Computed values

AgBS2 [I-42d, tetragonal] was studied in MACE-MPA-0 (machine-learned potential), where its formation energy from the elements equals -0.2 eV per atom.
Within PBE+D3(BJ), TiS2 [P-3m1, trigonal] (remark: without LO-TO splitting) is found to have a highest Γ-point phonon frequency of 384 1/cm.
ordered Ge0.5Si0.5O2 [C2221, orthorhombic] (+2% [001] uniaxial strain) was studied in DFT (PBEsol), where its static relative permittivity equals 5.
AlB4N4Sb [Cm, monoclinic] was studied in rev-vdW-DF2, where its ρ_calc equals 3.005 g/cc, its mean NN distance equals 1.551 Å, its unit-cell edge length a equals 18.33 Å, its lattice parameter b equals 2.686 Å, its c equals 5.756 Å and its conventional unit cell angle β equals 104.7 deg.